Calculated properties

1. Co3HfMgCaNaSi3 (P4/nmm): r2SCAN+rVV10 shear modulus 37 GPa, Young's modulus 87 GPa
2. Ta2PbO7 (C2/c): r2SCAN bulk modulus 124 GPa
3. Al22Zn7O40 (P1): HSE06 calculated band gap 5.41 eV
4. Mg3V2O8 (Cmce), neutral O vacancy: r2SCAN+rVV10 change of the net moment by a vacancy 0.00 μB